DFT results

Within r2SCAN with HSE06 band edges, V_{O} in InAlO3 (P63/mmc) (site 4f at 1/3 2/3 0.09) (remark: further charges may be stable) is found to have a number of unpaired electrons per defect of charge +2 of 0.00, a number of unpaired electrons per defect of charge +1 of 1 and a number of unpaired electrons per defect of charge 0 of 0.00. Nb_{Hf} in HfMo2O8 (hafnium molybdate) (P-31c) (site 4f at 1/3 2/3 0.03) was studied in r2SCAN+rVV10 with HSE06 band edges, where its number of unpaired electrons per defect of charge +1 equals 0.00, its number of unpaired electrons per defect of charge 0 equals 1 and its number of unpaired electrons per defect of charge -1 equals 2. V_{O} in Cd4Al6MoO16 (I-43m) (site 24g at 0.14 0.14 0.57) was studied in r2SCAN with HSE06 band edges (remark: further charges may be stable), where its number of unpaired electrons per defect of charge +2 equals 0.00, its number of unpaired electrons per defect of charge +1 equals 1 and its number of unpaired electrons per defect of charge 0 equals 0.00. Within r2SCAN+rVV10 with HSE06 band edges, V_{Sb} in BaMg2Sb2 (P-3m1) (remark: further charges may be stable) is found to have a number of unpaired electrons per defect of charge +2 of 1 and a number of unpaired electrons per defect of charge +1 of 0.00.